First-principles data

AlC2O6Rb (R-3), neutral V(Al) center, 40-atom supercell, referenced to the pure elements by AM05 (remark: doubtful: it includes the strain energy of another functional's geometry) → formation energy 11.98 eV
ordered Ta0.5Nb0.5W2(11-20) (P-3m1), 9.0 Å thin film by DFT (LDA) → density of states within about 0.2 eV of the Fermi level 0.727 states/eV per atom